Calculated properties

MgWRh6 [P4/mmm]; r2SCAN (remark: metallic, and in good metals electrons carry most of the heat); ratio of bulk modulus to shear modulus 1.80; longitudinal acoustic velocity 5.89 km s⁻¹; speed of sound (transverse waves) 3.33 km s⁻¹; average sound velocity 3.70 km s⁻¹; Debye temperature θD 456 K; lower limit of lattice thermal conductivity 1.2 W/(m·K)
Zn2GeSe4 [I-42m]; r2SCAN; compression modulus 41 GPa